r2SCAN+rVV10 run on ilmenite-type SrHfO3, stress-free (remark: not checked against measurements; the ilmenite-type cell's phonons weren't tested) finished: energy relative to the perovskite phase = 492.9 meV per formula unit
r2SCAN+rVV10 run on lone Mo atom on a substrate-free pristine 1T-PtS2 single layer (remark: not checked against measurements; a trap on the path costs more to leave) finished: barrier to pass through the sheet from where it lands = 0.00 eV